formula & symmetry & case & theory & remark & result \\
\hline
MoTe$_2$ & C2/m & - & rVV10 & - & electronic density of states near the Fermi level (within about 0.2 eV) 0.350 states/eV per atom; shear modulus (VRH average) 16.36 GPa; VRH Young's modulus 43.28 GPa; isotropic Poisson ratio (VRH) 0.323 \\
BaCo2Ge & P63/mmc & at 6 GPa & PBEsol+SOC & doubtful & magnetic moment 0.29 Bohr magnetons per atom \\
InB$_2$N$_3$ & P6$_3$/m & at 1 GPa & r2SCAN+rVV10 & - & hole effective mass (harmonic mean over directions) 1.598 m0 \\
Fe7RhNi2 & P3m1 & - & PBEsol+SOC & doubtful & magnetic moment 0.47 Bohr magnetons per atom \\